DFT results

revPBE run on SrCaSn2O6 [Fm-3m] (remark: doubtful: the cell and its end members may not have kept one structure) finished: energy of mixing from CaSnO3 and SrSnO3 in the Pm-3m structure = 1.408 meV/atom